First-principles data

Calculations on the gas-phase reaction Fe(CO)4(OH2) → Fe(CO)4 + H2O with r2SCAN-D4//PBE0-D3(BJ) (remark: this method missed its lab check; a ground state's spin is unsure) yield a BDE_298 of 51.3 kJ mol⁻¹.